Compound, Symmetry, Functional, Enthalpy of mixing ΔH_mix from the I-42d end members AgGaS2 and AgGaSe2 [meV/atom]
Ag2Ga2Se3S, C2, DFT-PBEsol, 2.405